Task: estimate the PBEsol on HSE06 geometries result for Ga on Al's site next to a vacancy of N in wurtzite AlN [P63mc] (charge +2, spin 1/2, about Cs symmetry, nucleus: Al with 4 N at 1.87 to 1.91 Å, 3.02 Å from the atom with the most spin, mean of 2 alike) (remark: the sign means little, as η is near 1).
Answer: quadrupole coupling eQVzz/h of ²⁷Al 2.58 MHz

Q: What does PBEsol on HSE06 geometries give for a molybdenum-on-aluminum substitution in alpha-Al2O3 (charge -1, spin 1, about C3 symmetry, nucleus: Al with 6 O at 1.80 to 1.99 Å, 3.49 Å from the atom with the most spin, mean of 3 alike)?
A: The quadrupole coupling eQVzz/h of ²⁷Al is -4.40 MHz and the net spin on the atom (in its Voronoi cell) is 0.004 electrons.